Calculated properties

With rev-vdW-DF2, we obtain for a layer of atomic carbon adsorbed on silicon-terminated C49-TiSi2(021) (cell axes ordered a < c < b) (supercell area of 1.36 nm²) (remark: not checked against measurements; the surface itself rearranges; lies above a mixture of thinner and denser layers in rev-vdW-DF2) an average formation energy per adsorbed species at 8.1 per square nanometre, relative to CH4 and H2 in the gas phase of 1.87 eV.

With r2SCAN+rVV10//rev-vdW-DF2, we obtain for Mo(111) bearing a Cp adlayer (supercell area of 1.55 nm²) (remark: not checked against measurements; lies above a mixture of thinner and denser layers in rev-vdW-DF2) an average formation energy per adsorbed species at 3.2 per square nanometre, relative to CH4 and H2 in the gas phase of 4.78 eV.

Calculations on an adlayer of atomic N on Si-terminated CoSi2(111) (1.12 nm² cell) with RPBE//rev-vdW-DF2 (remark: not checked against measurements; the surface itself rearranges; lies above a mixture of thinner and denser layers in rev-vdW-DF2; may be far too high, as forms that rebuild the surface were set aside) yield a mean reaction energy per adsorbate for forming the adlayer from N2(g), at 8.1 nm⁻² of 0.42 eV and a mean reaction energy per adsorbate for forming the adlayer from N2(g), at 9.9 nm⁻² of 0.17 eV.

Calculations on a homoepitaxial Ru adatom layer on Ru(10-15) (supercell area of 1.35 nm²) with optB88-vdW//rev-vdW-DF2 (remark: not checked against measurements) yield a ΔE_f per adsorbate at 0.7 nm^-2 vs. Ru(s), mean of 0.39 eV, a ΔE_f per adsorbate at 5.9 nm^-2 vs. Ru(s), mean of 0.04 eV, a ΔE_f per adsorbate at 8.9 nm^-2 vs. Ru(s), mean of 0.02 eV and a ΔE_f per adsorbate at 17.7 nm^-2 vs. Ru(s), mean of 0.02 eV.

Calculations on an atomic C adlayer on Si-terminated hexagonal MoSi2(10-11) (supercell area of 1.07 nm²) with r2SCAN+rVV10//rev-vdW-DF2 (remark: not checked against measurements; the surface itself rearranges) yield an average formation energy per adsorbed species at 3.7 per square nanometre, relative to CH4 and H2 in the gas phase of 1.97 eV, an average formation energy per adsorbed species at 5.6 per square nanometre, relative to CH4 and H2 in the gas phase of 2.03 eV, an average formation energy per adsorbed species at 7.5 per square nanometre, relative to CH4 and H2 in the gas phase of 2.15 eV, an average formation energy per adsorbed species at 10.3 per square nanometre, relative to CH4 and H2 in the gas phase of 2.37 eV and an average formation energy per adsorbed species at 11.2 per square nanometre, relative to CH4 and H2 in the gas phase of 2.41 eV.